Simulation summary

Crystal & Space group & Case & Method & Lowest zone-center optical phonon frequency (negative if imaginary) [cm-1] \\
\hline
MgAg$_2$In & Fm$\bar{3}$m & at the lattice parameters of MgAg$_2$Cd & PBE & 85.51 \\
Al2PAs & R3m & - & PBE+D4 & 88.52 \\
B2 cobalt monosilicide & - & (111) in-plane biaxial strain of +3.6% & PBEsol & 195.7 \\
1T-platinum diselenide & P$\bar{3}$m1 & pressure: 0.5 GPa & LDA & 164.9 \\